Li3DySb2 [P-3m1] / r2SCAN + spin-orbit coupling (remark: The undoped crystal's own electrons and holes change the coefficient by 10 μV/K or more up to 10¹⁹ per cm³ at 300 K, up to 10²⁰ at 600 K and up to 10²⁰ at 900 K, and the second set's often at heavier doping and lower temperature too. Those values, of which some even have their sign reversed, hang on the overlap, and on giving electrons and holes the same relaxation time. r2SCAN can close a real gap. In the DFT code and without spin-orbit coupling, HSE06 gives these bands a gap of 0.12 eV) / undoped electrical conductivity over relaxation time along the a axis at 300 K: 3.6 ×10¹⁸ per Ω m s / undoped electrical conductivity over relaxation time along the a axis at 600 K: 6.0 ×10¹⁸ per Ω m s / undoped electrical conductivity over relaxation time along the a axis at 900 K: 9.8 ×10¹⁸ per Ω m s / σ$_{c}$/τ (undoped, 300 K): 6.8 ×10¹⁸ per Ω m s / σ$_{c}$/τ (undoped, 600 K): 10 ×10¹⁸ per Ω m s / σ$_{c}$/τ (undoped, 900 K): 14 ×10¹⁸ per Ω m s
Bi$_{2}$Te$_{3}$ [P-3m1] / HSE06 + spin-orbit coupling / undoped electrical conductivity over relaxation time along the a axis at 300 K: 0.48 ×10¹⁸ per Ω m s / undoped electrical conductivity over relaxation time along the a axis at 600 K: 3.2 ×10¹⁸ per Ω m s / undoped electrical conductivity over relaxation time along the a axis at 900 K: 6.9 ×10¹⁸ per Ω m s / σ$_{c}$/τ (undoped, 300 K): 0.085 ×10¹⁸ per Ω m s / σ$_{c}$/τ (undoped, 600 K): 0.51 ×10¹⁸ per Ω m s / σ$_{c}$/τ (undoped, 900 K): 1.1 ×10¹⁸ per Ω m s
BiIrP [P2$_{1}$/c] / HSE06 + spin-orbit coupling / intrinsic conductivity normalised by the scattering time τ along the axis of highest σ at 300 K: 0.0010 ×10¹⁸ per Ω m s / intrinsic conductivity normalised by the scattering time τ along the axis of highest σ at 600 K: 0.18 ×10¹⁸ per Ω m s / intrinsic conductivity normalised by the scattering time τ along the axis of highest σ at 900 K: 1.2 ×10¹⁸ per Ω m s / second-largest principal value of intrinsic σ/τ at 300 K: 0.00067 ×10¹⁸ per Ω m s / second-largest principal value of intrinsic σ/τ at 600 K: 0.14 ×10¹⁸ per Ω m s / second-largest principal value of intrinsic σ/τ at 900 K: 1.0 ×10¹⁸ per Ω m s
CaSeSrTe [R3m] / r2SCAN + spin-orbit coupling / σ/τ at zero doping and T = 900 K: 9.1e-05 ×10¹⁸ per Ω m s